{"compound": "LuLi3S3", "space_group": "R-3, no. 148", "method": "r2SCAN", "in-plane (ab) electron effective mass [m0]": 0.90, "conduction-band effective mass along c [m0]": 6.3}
{"compound": "SrCaSn", "space_group": "P4/nmm", "method": "r2SCAN", "in-plane (ab) electron effective mass [m0]": 0.50, "conduction-band effective mass along c [m0]": 0.25}
{"compound": "In2GeS", "space_group": "I-42d", "method": "r2SCAN+rVV10", "in-plane (ab) electron effective mass [m0]": 0.050, "conduction-band effective mass along c [m0]": 0.044}
{"compound": "Cs2P3", "space_group": "Fmmm, no. 69", "method": "r2SCAN+rVV10", "conduction-band effective mass along c [m0]": 0.36, "electron effective mass along the b axis [m0]": 0.74, "electron effective mass along [100] [m0]": 1.9}
{"compound": "C20H20N4O6S2", "space_group": "P-1, no. 2", "method": "r2SCAN+rVV10", "effective electron mass at 22° to the a* axis [m0]": 3.1, "effective electron mass at 13° to the [1−1−1] direction [m0]": 7.3, "effective electron mass at 17° to the [01−1] direction [m0]": 12}
{"compound": "TlTaTeO6", "space_group": "P312", "method": "r2SCAN", "in-plane (ab) electron effective mass [m0]": 0.50, "conduction-band effective mass along c [m0]": 2.5}
{"compound": "PdSe2Cl2", "space_group": "C2/m", "method": "r2SCAN+rVV10", "conduction-band effective mass along c [m0]": 0.53, "electron effective mass along the b axis [m0]": 2.6, "electron effective mass perpendicular to the bc plane [m0]": 12}
{"compound": "NpP4S12", "space_group": "I41/a, no. 88", "method": "r2SCAN", "conduction-band effective mass along c [m0]": 27}
{"compound": "C8H6Cl2LiN2O5", "space_group": "P-1, no. 2", "method": "r2SCAN+rVV10", "electron effective mass along a direction 9° from [100] [m0]": 50}
{"compound": "K4P2S6", "space_group": "P21/c, no. 14", "method": "r2SCAN+rVV10", "me* at 3° from c [m0]": 0.97, "electron effective mass along the b axis [m0]": 1.7, "effective electron mass at 3° to the a* axis [m0]": 12}
{"compound": "C2H7N3S", "space_group": "P21/c", "method": "r2SCAN+rVV10", "me* at 7° from c [m0]": 1.7, "electron effective mass along the b axis [m0]": 2.9, "effective electron mass at 7° to the a* axis [m0]": 7.6}
{"compound": "V3Mg4NaO12", "space_group": "I-42d, no. 122", "method": "r2SCAN", "in-plane (ab) electron effective mass [m0]": 8.1}